Calculated properties

orthorhombic yttrium carbide (Y4C5) (Pbam, no. 55), Hf dopant on an Y site (Hf(Y)) (5-fold site), 1 in every 16 substituted; r2SCAN (remark: doubtful: the cells may differ in a second way, such as a distortion that only some of them made, so their differences needn't come from the stated change); mean distance between the dopant and its 5 nearest neighbours 2.335 Å
tetragonal molybdenum aluminum antimonide (MoAlSb) (I4mm, no. 107); SevenNet-0 (machine-learned potential); lowest optical phonon frequency at Γ (imaginary shown as negative) 41.75 cm^-1
monoclinic Y-Sc compound Y3Sc7 (010) surface (C2/m, no. 12), 4.7-Å-thick slab; HSE06; electronic DOS in a window of about ±0.2 eV centered on the Fermi energy 1.314 states/eV per atom
Hf5Si3 (P63/mcm), Ga substituting for Si, 1 in 12; r2SCAN; substitutional energy 0.6 eV
rhombohedral Co2GeSi (R3, no. 146), Zn dopant on a Ge site (Zn(Ge)) (site 2 of 2), 1 in every 8 substituted; PBEsol+DMFT; maximum PM-phase persistent d-shell moment 0.221 μB; largest unscreened (instantaneous) d-shell local moment 1.344 μB
wolframite-type ScTaO4 (P2/c); DSH; calculated largest energy gap near the Fermi level 7.004 eV; calculated energy gap between occupied and unoccupied states 7.004 eV
cubic AgBC4N4 (P-43m, no. 215), Zn dopant on a N site (Zn(N)), 1 in every 16 substituted; r²SCAN+D3(BJ); total spin magnetic moment of the cell 1 μB; largest on-site spin moment 0.742 μB
monoclinic Ca-Rh-Zn compound CaRhZn (C2/m, no. 12), Ag dopant on a Zn site (Ag(Zn)), 1 in every 12 substituted; rev-vdW-DF2; electronic DOS in a window of about ±0.4 eV centered on the Fermi energy 0.610 states/eV per atom